Calculated properties

Q: What does PBEsol give for AsIn3NP in P3m1, #156?
A: The cell volume per atom is 23 A^3/atom.